a (001) superlattice of rock-salt MgO and BeO, 2 and 2 cation planes in turn, stress-free, space group P4/nmm, pseudocubic axes a ≤ b | PBEsol on r²SCAN+rVV10 geometries (remark: not checked against measurements; the rock-salt cell is probably only metastable; the structure is a saddle, not a minimum) | site-averaged aa component of the O Born effective charge tensor: -2.12 e | mean Born charge of oxygen in the b direction: -2.12 e | site-averaged BEC of O along c: -2.08 e
aqueous Zr(OH)₃-OZr(OH)₃ + HF reaction (Zr–O cleavage, ZrO₂ cluster model), 3 further explicit waters, etchant at 1 mol/L, a path on which the metal first binds the new group | ωB97M-V/SMD//B3LYP-D4 (remark: this method missed its lab check; includes the metal's uptake of water; the metal may hold too few waters; forms with a further bridge, which can be much lower, were left out) | electronic energy of the reactant complex relative to the isolated reactants: -149.0 kJ mol⁻¹ | electronic energy of TS1 (Zr–F bond formation) relative to the isolated reactants: -133.5 kJ mol⁻¹ | electronic energy ΔE of the intact-bond intermediate with a new non-aqua ligand on the metal, measured from the isolated reactants: -191.8 kJ mol⁻¹ | electronic energy of TS2 (Zr-O bond cleavage) relative to the separated reactants: -144.8 kJ mol⁻¹ | electronic energy of the product complex relative to the isolated reactants: -157.2 kJ mol⁻¹
second transition state in the aqueous cleavage of the Si-O bond of SiF3-OSi(OH)3 (a cluster model of SiO2) by HF with HCl, 3 further explicit waters, etchant at 1 mol/L, its parts already together, associative path; at this point: Si-O forms and H transfer | B3LYP-D4/C-PCM | Si–O distance to the leaving group: 1.726 Å | imaginary frequency magnitude: 67 cm⁻¹ | length of the forming Si–O bond: 2.822 Å | angle θ between the incipient bond and the bond to the leaving group (LG): 74 degrees
gas-phase reaction SiEt4 + H2O → SiEt3(OH) + C2H6 | ωB97M-V//PBE0-D3(BJ) (remark: not checked against measurements; the barrier from the reactants' complex may be much higher) | Δ‡H (one step, 298 K, from separated reactants): 203.1 kJ mol⁻¹ | Gibbs free energy of activation at 298 K and 1 bar (one step, relative to separated reactants): 248 kJ mol⁻¹ | Gibbs free energy of activation at 500 K and 1 bar (one step, relative to separated reactants): 278 kJ mol⁻¹ | Gibbs free energy of activation at 700 K and 1 bar (one step, relative to separated reactants): 307 kJ mol⁻¹
gaseous SnF2(OH), name: difluoro(hydroxo)tin | binary-encounter-Bethe (BEB) theory on Hartree-Fock orbitals with an ωB97M-V threshold (remark: not checked against measurements) | total cross section for ionization by electron impact at 12 eV: 0.0944 Å² | total cross section for ionization by electron impact at 15 eV: 0.308 Å² | total cross section for ionization by electron impact at 20 eV: 1.26 Å² | total cross section for ionization by electron impact at 30 eV: 3.37 Å² | total cross section for ionization by electron impact at 50 eV: 5.46 Å² | total cross section for ionization by electron impact at 70 eV: 6.27 Å²
AlCu [C2/m, #12], (111) face, outer planes as cut: Al2/Cu2/Al2/Cu at depths of 0.0/0.4/0.7/1.5 Å, axes: 12.1 × 4.1 × 6.9 Å | optB88-vdW//rev-vdW-DF2 (remark: not checked against measurements) | surface energy per unit area (at mid-range chemical potentials): 1.38 J m⁻²
gaseous Zr(NMe2)2(OH)2, name: bis(dimethylamido)dihydroxozirconium | ωB97M-V//ωB97X-D3(BJ) | positive-ion energy change on relaxing from the neutral's geometry: -0.73 eV
electron-attachment-induced fragmentation of vapor-phase Re(O)H into ReH⁻ and neutral O | B2GP-PLYP-D3(BJ)//ωB97X-D3(BJ) (remark: not checked against measurements; includes a large, rough spin-orbit shift; a ground state's spin is unsure) | thermodynamic threshold (T = 0 K): 5.89 eV